Formula, Space group, Case, Method, Remark, Result
the reaction Si2H6* → SiH3SiH2* + H* on Si-terminated MnP-type RhSi(011) (axes b < a < c), -, -, r2SCAN+rVV10//rev-vdW-DF2, "the same calculation in rev-vdW-DF2 missed its lab check; no saddle, as the path falls straight to the products", "forward barrier on the proposed reaction coordinate, measured from the adsorbed reactant 0.12 eV; maximum energy along the proposed reaction path, relative to the gas-phase reactant -0.93 eV"
reaction Rh(C2H4)2(acac)(g) → Rh(s) + 2 C2H4(g) + 3/2 C2H2(g) + 2 CO(g) + 2 H2(g), -, acac: acetylacetonate, ωB97M-V with measured sublimation enthalpies, this method missed its lab check, reaction enthalpy ΔH at T = 298 K 4.90 eV
adatom of O on free-standing monolayer ZrNCl (β), -, -, rev-vdW-DF2, -, charge state with the lowest formation energy at midgap EF 0.00 e
oxidative addition Ru(CO)4(g) + H2(g) → RuH2(CO)4(g), -, -, PBE0-D3(BJ) on a saddle from the learned potential OrbMol-v2, not checked against measurements; DFT didn't confirm this saddle, "zero-point-exclusive TS energy relative to the reactants at infinite separation (S = 0 path, elementary step 1 of 2) -9.4 kJ mol⁻¹; zero-point-exclusive TS energy relative to the reactants at infinite separation (S = 0 path, elementary step 2 of 2) -56.6 kJ mol⁻¹"
non-crystalline InGaZnO4 formed by cooling at 270 kelvin per picosecond, -, "In atom (bonded to 6 O at 2.09 to 2.35 Å), defect-free, quenched sample 6", HSE06 on r2SCAN geometries, "such values missed their lab check, which had only other elements; a learned potential made the glass", ¹¹⁵In quadrupolar coupling constant C_Q 223 MHz
gas-phase reaction InCl2(OH) → InCl2 + OH, -, -, a collision-limit estimate on ωB97M-V//PBE0-D3(BJ), not checked against measurements, "upper-bound log10 k(p→∞) at 200 °C, with k in s⁻¹ -20.2; upper-bound log10 k(p→∞) at 300 °C, with k in s⁻¹ -13.6; upper-bound log10 k(p→∞) at 400 °C, with k in s⁻¹ -9.0"
amorphous In-Ga-Zn-O (In:Ga:Zn = 5:1:3), -, "O atom (bonded to 3 In and 1 Zn; 3.26 Å from the defect) at an O vacancy (charge +2; the missing O was bonded to 2 In and 2 Zn; nearest metals In at 2.4 Å, Zn at 2.5 Å, Zn at 2.5 Å, In at 2.7 Å and Zn at 3.0 Å)", LAK on r2SCAN geometries, such values missed their lab check; a learned potential made the glass, ¹⁷O quadrupole coupling constant (C_Q) 2.07 MHz
bare RuAl (110) substrate, -, "Cl atom (bonded to Al and 2 Ru of the surface) of reacted MoOCl4 (split into Cl3MoO (on Al and Ru) and Cl (on Al and Ru)), coverage 1.00 per nm²", r2SCAN+rVV10, other products may be lower, bond length between adsorbate Cl and surface Al 2.40 Å; length of the shortest bond from chlorine to surface ruthenium 2.47 Å; length of the longest bond from chlorine to surface ruthenium 2.50 Å; height h above the top non-H atom of the adsorbate-free slab 1.9 Å
a-Ta2O5 with an OH site density of 4.7 sites/nm², -, "reaction [C2H5O]* + MoCl5 → Cl* + [C2H5O]MoCl4 at a full inhibitor layer of ethanol (bound by EtOH + OH* → C2H5O* + H2O; 4.7 per nm²), less one molecule per cell,, 1.27 nm² cell", HSE06-D3(BJ)//r2SCAN+rVV10, not checked against measurements; one patch of a glass that a learned potential made; the separated products may be too high; the slab has a lower form, net reaction energy with reactants and products at infinite separation -0.33 eV
clean tungsten (110) surface, -, "reaction MoOF4 → MoF4* + O* at a full inhibitor layer of aniline (bound by aniline → C6H6N* + ½ H2; 2.0 per nm²), 1.48 nm² cell", optB88-vdW//r2SCAN+rVV10, not checked against measurements, "ETS relative to the separated reactants -3.88 eV; change in transition-state energy due to the inhibitor (inhibited − uninhibited, most favorable site on each) -0.25 eV; adsorbed-product state energy with respect to the isolated reactants -4.53 eV"
"slab model of the monoclinic ZrO2 (110) surface (P21/c, free-standing, 5 cation layers)", -, bare, r2SCAN on r2SCAN+rVV10 geometries, not checked against measurements, γ_surf (mean of both faces) 1.69 J/m^2; relative energy ΔE referenced to monoclinic P21/c bulk 812.9 meV per cation; absolute difference in E_vac between the top and bottom surfaces 0.03 eV
the gas-phase dissociation CoHF2⁻ → CoHF + F⁻, -, -, ωB97M-V//ωB97X-D3(BJ), not checked against measurements, dissociation energy D_0 3.22 eV
amorphous HfO2 with 0.8 HBr nm⁻² adsorbed on the clean surface, -, 1.20 nm² cell, r2SCAN+rVV10, one patch of a glass that a learned potential made, "pre-modification mean Bader charge of surface O that becomes bonded to 1 added H -1.26 e; mean Bader charge of surface O bonded to 1 added H, after modification -1.31 e; mean d(O–Hf) of intact back bonds, pre-modification, surface O receiving 1 added H 1.986 Å; average length of the unbroken O–Hf back bonds after surface modification, for surface O atoms with 1 added H attached 2.173 Å"
wurtzite Zn0.67Mg0.33O with uncompensated vacancies on 6.25% of the O sites, -, "stress-free, one quasi-random Zn32Mg16O45 cell", r2SCAN+rVV10, this method missed its lab check, "high-frequency dielectric constant perpendicular to the c axis 3.96; ε∞,∥ 4.06"
In-site-doped In2O3 (Ia-3) with [Si]/([Si] + [In]) = 3.12% (9.5×10²⁰ cm⁻³), -, "periodic array of neutral dopants, site beside 6 O, at the undoped r2SCAN lattice, site symmetry -3, no spin-orbit coupling", r²SCAN, "the same calculation in HSE06 missed its lab check; another form is close in energy, and other methods may prefer it", "theoretical shift in band-gap energy when the undoped host is given as many electrons, balanced by a uniform positive background charge -0.020 eV; upward shift of the absorption onset energy (pristine host, same electron density, uniform neutralising background) 1.206 eV; electron effective mass from the plasma frequency (undoped host in jellium, same n) 0.388 m0; unscreened plasma frequency of the undoped host with the same number of electrons in a jellium background 1.84 eV"
gaseous Si(OSiH3)3(OC(O)(CH3)), -, -, ωB97X-D3(BJ), -, electric dipole moment 1.88 D
diamond cubic silicon, Fd-3m, "H(i)–Fe(i), charge +2, spin 3/2, about Cs symmetry", HSE06, -, total spin population on the Fe atoms 2.78 electrons; total spin population on the H atoms 0.00 electrons; total spin population on the Si atoms 0.22 electrons
amorphous Si3N4 with surface densities of 4.3 NH2 and 4.3 NH per nm², -, "benzotriazole adsorbed, 1.16 nm² cell", transition-state theory on HSE06-D3(BJ)//r2SCAN+rVV10, not checked against measurements; one patch of a glass that a learned potential made; the slab has a lower form, "Ea(molecular desorption, 250 °C) in the Arrhenius rate law 1.06 eV; log10 of the molecular desorption rate constant in s⁻¹ at 150 °C 4.5; log10 of the molecular desorption rate constant in s⁻¹ at 250 °C 7.0; log10 of the molecular desorption rate constant in s⁻¹ at 350 °C 8.6; log10 of the molecular desorption rate constant in s⁻¹ at 450 °C 9.7"
Hf0.5Zr0.5O2 (polar orthorhombic Pca2₁) doped with Gd on 6.25% of the cation sublattice and charge-balanced by vacancies on 1.56% of O sites, -, "(001) film at +1% biaxial strain, one quasi-random Hf15Zr15Gd2O63 cell", r²SCAN, not checked against measurements, "εr^S (static, mean) 25.0; static dielectric constant normal to the film at fixed strain 26.6; direction-averaged optical permittivity 4.80; ε11^S (static, a = long axis) 21.2; static dielectric tensor component ε22 at constant strain 27.2; static k value along the polar c axis at fixed strain 26.6"
gas-phase reaction ZnH(NEtMe) → ZnH + NEtMe, -, -, ωB97M-V//PBE0-D3(BJ), "not checked against measurements; unsure, as CCSD(T) disagrees", "bond dissociation enthalpy at 298 K 294.0 kJ mol⁻¹; ΔrG (298 K, 1 bar) 246 kJ mol⁻¹; ΔrG (500 K, 1 bar) 213 kJ mol⁻¹; ΔrG (700 K, 1 bar) 181 kJ mol⁻¹"
gaseous IrO2(OH)2⁻, -, anion of: dihydroxodioxoiridium, ωB97M-V//ωB97X-D3(BJ), -, ground state multiplicity M 1
"aniline adsorbed on TiN(111), with a full layer of NH in the places of the next N", -, "coverage 1.08 per nm², intact", rev-vdW-DF2, not checked against measurements; an idealized termination, binding energy to the surface (negative if bound) -0.50 eV
O2* → 2 O* on C2H5-precovered Ru(10-15) (5.9 C2H5/nm²), -, 1.35 nm² cell, optB88-vdW//rev-vdW-DF2, "the same calculation in rev-vdW-DF2 missed its lab check on clean surfaces' barriers; it may split as it lands; the layer has a lower arrangement that the search missed; the layer rearranges into a higher form than its reference, and a lower one may exist; the search may have missed a lower arrangement of the layer", "ETS − EIS, with the adsorbed reactant as initial state 0.09 eV"
Ni(H2PO4)(H2O)5⁺ (aq), -, "octahedral, triplet, ligand bound by 1 phosphoryl O, protonated at phosphoryl O ×2; ligand, in any protonation state: phosphate", B3LYP-D4/C-PCM with no outer waters, -, bond length from Ni to the ligand's phosphoryl O 2.052 Å; d_min(Ni–OH2) 2.092 Å; longest Ni–O(H2O) bond 2.102 Å
MgF2(110) facet, -, "ligand transfer F* + Hhfac → hfac* + HF, which hands hfac to a top Mg atom (originally bonded to 5 F), 1.58 nm² cell", rev-vdW-DF2//r2SCAN+rVV10, not checked against measurements; the product has a lower form, reaction energy ΔE = E(separated products) − E(separated reactants) 0.34 eV
gas-phase dissociative ionization e⁻ + AsMe2Ph → AsMe2 + Ph⁺ + 2 e⁻, -, -, r2SCAN-D4//ωB97X-D3(BJ), not checked against measurements, thermochemical threshold at 0 K 11.19 eV
Si vacancy near the interface of SiO2 on 4H-SiC(11-20), -, "0.7 Å into the 4H-SiC from interface 2, at a site bonded to 3 C + 1 O, Fermi level at the VBM of 4H-SiC, against Si", HSE06, one site in one model; the defect moves or rebonds away from this site; includes a wider rearrangement of the stack; not checked against measurements, E_f (q = +1) 1.61 eV
zero-bias MIM junction of FE Hf0.5Zr0.5O2(001) (Pca2_1) with Mo(110) on both sides, -, "8 cation planes thick, ordered alloy, at -1% biaxial strain, bcc Mo strained to fit the film, abrupt single-domain model, polarization counted from cubic fluorite, planes counted from the interface that the polarization points away from", r2SCAN+rVV10, not checked against measurements, DOS(EF) of cation plane 7 0.0067 per eV per cation; DOS(EF) of cation plane 8 0.15 per eV per cation
Cu, Fm-3m, "cleavage through a sheet of interstitial H in the (111) plane, 4.52 H per nm² or 1 per 4 primitive cells of the plane, neutral cell, cut between atomic planes 2.06 Å apart", r2SCAN+rVV10 on r2SCAN geometries, not checked against measurements, "change in the work of rigid separation from the pure host value, per hydrogen atom -0.67 eV; rigid-block cohesive strength estimated at the separation of maximum traction in r2SCAN 21.5 GPa; relative change in peak traction compared with the pure crystal, estimated at the r2SCAN peak opening -10.8 %"
rock-salt GaN co-doped with 33.3 at.% Ca and 16.7 at.% Ta (cation basis), -, "stress-free, one quasi-random Ga24Ca16Ta8N48 cell", HSE06 on r2SCAN+rVV10 geometries, this method missed its lab check, theoretical band gap Eg (counting any defect levels) 2.61 eV
gas-phase ion-pair formation e⁻ + S(OMe)2 → S(OMe)⁻ + OCH3⁺ (rearranged) + e⁻, -, -, B2GP-PLYP-D3(BJ)//ωB97X-D3(BJ), not checked against measurements, thermochemical threshold at 0 K 8.24 eV
transformation of HF plus SiH(SiH3)(OSiH3)2 into SiHF(OSiH3)2 plus SiH4 under aqueous conditions, -, "undissociated molecules at 1 mol/L in pure water, no explicit solvent", ωB97M-V/SMD//B3LYP-D4, checked against only a few measurements; the continuum hydrates HF too weakly, free-energy change ΔG from reactants to products at 25 °C -167.2 kJ mol⁻¹; electronic energy of reaction -161.9 kJ mol⁻¹